DFT results

formula & system & theory & remark & result \\
\hline
TiN (100), bare & reaction RuO4 → RuO3* + O* at a full inhibitor layer of 1-hexyne (bound by BuCCH → C6H9* + ½ H2; 5.6 per nm²), 10 Pa gas pressure, 1.78 nm² cell & transition-state theory on optB88-vdW//r2SCAN+rVV10 & not checked against measurements; a surface atom is drawn up, over an unknown barrier; from a constrained structure, not a true saddle; its electronic state is in doubt; the adsorbed precursor is ionized, so this holds only at about one per cell; the inhibitors move aside, over an unknown barrier; the top may be a constrained point on the way into the layer; the top of the way in, as none of the reaction's own was located; with estimated vibrations & log10 k$_{fwd}$ (k$_{fwd}$ in s⁻¹, adsorbed reactant) at 250 °C 8.6 \\
methylated amorphous SiO2 (a model of SiOCH), with 2.8 Si-CH3 and 1.4 OH per nm² & tris(dimethylamino)silane adsorbed on a full inhibitor layer of (dimethylamino)trimethylsilane (bound by SiMe3(NMe2) + H* → SiC3H9* + C2H7N; 0.7 per nm²), 1.45 nm² cell & optB88-vdW//r2SCAN+rVV10 & not checked against measurements; one patch of a glass that a learned potential made; the slab may have a lower form & E$_{ads}$ of the molecule (negative = bound) -1.03 eV \\
bare Cu(111) & (2,4-dimethylpentadienyl)(ethylcyclopentadienyl)ruthenium adsorbed on a full inhibitor layer of 3-hexyne (bound by hexyne → C6H9* + ½ H2; 2.7 per nm²), less one molecule per cell,, 1.48 nm² cell & transition-state theory on optB88-vdW//r2SCAN+rVV10 & not checked against measurements; with estimated vibrations & Arrhenius activation energy of molecular desorption at 250 °C 1.00 eV; 150 °C rate constant for desorption as the intact molecule, as log10(k/s⁻¹) 7.0; 250 °C rate constant for desorption as the intact molecule, as log10(k/s⁻¹) 9.3; 350 °C rate constant for desorption as the intact molecule, as log10(k/s⁻¹) 10.8 \\
bare ruthenium(0001) & reaction [C6H17N2Si]* + Ru(cymene)(chd) → [C6H17N2Si]Ru(cymene)* + chd (Ru(cymene)(chd) = (1,3-cyclohexadiene)(p-cymene)ruthenium) at a full inhibitor layer of bis(dimethylamino)dimethylsilane (bound by SiMe2(NMe2)2 → SiC6H17N2* + ½ H2; 1.9 per nm²), 10 Pa gas pressure, 1.57 nm² cell & transition-state theory on rev-vdW-DF2//r2SCAN+rVV10 & not checked against measurements; no saddle was found; the products lie above the transition state; with estimated vibrations & log10(net TOF / s⁻¹) at 150 °C, without competing reactions -29.7; log10(net TOF / s⁻¹) at 250 °C, without competing reactions -23.7; log10(net TOF / s⁻¹) at 350 °C, without competing reactions -19.6 \\
bare tungsten(110) & reaction Y(MeCp)3 → C18H20Y* + H* (by C-H scission; Y(MeCp)3 = tris(methylcyclopentadienyl)yttrium) at a full inhibitor layer of (dimethylamino)trimethylsilane (bound by SiMe3(NMe2) → SiC5H14N* + ½ H2; 2.0 per nm²), 1.48 nm² periodic slab model & optB88-vdW//r2SCAN+rVV10 & not checked against measurements; the inhibitors move aside, over an unknown barrier & E$_{TS}$ relative to the separated reactants 0.41 eV; activation energy from the adsorbed state 1.40 eV; ΔE‡ shift of the TS level by the inhibitor (inhibited − uninhibited, best site on each) 3.38 eV; ΔE$_r$ for forming the adsorbed products from the non-interacting reactants -0.38 eV \\
non-crystalline HfO$_2$ with 6.7 surface OH groups per square nanometer & reaction [C7H17NO2Si]H* + Hf(NMe2)4 → [C7H17NO2Si]Hf(NMe2)3* + HNMe2 (Hf(NMe2)4 = tetrakis(dimethylamido)hafnium) at a full inhibitor layer of (3-aminopropyl)triethoxysilane (bound by APTES + H* → SiC7H18NO2* + C2H6O; 1.7 per nm²), less one molecule per cell,, 1.19 nm² periodic slab model & ωB97M-V//r2SCAN+rVV10 & not checked against measurements; one patch of a glass that a learned potential made; the reference layer relaxed to a lower form & E$_{TS}$ relative to the separated reactants 0.28 eV; activation energy from the adsorbed state 1.85 eV; ΔE$_r$ for forming the adsorbed products from the non-interacting reactants -0.86 eV; reaction energy from the separated reactants to the separated products -0.18 eV \\
amorphous Al$_2$O$_3$ with a surface F density of 7.2 nm⁻² & reaction MoCl5 → MoCl4* + Cl*, 1.11 nm² periodic slab model & rev-vdW-DF2//r2SCAN+rVV10 & r2SCAN+rVV10 missed its lab check on barriers; one patch of a glass that a learned potential made; the saddle may be that of another motion; the slab has a lower form & E$_{TS}$ relative to the separated reactants -0.04 eV \\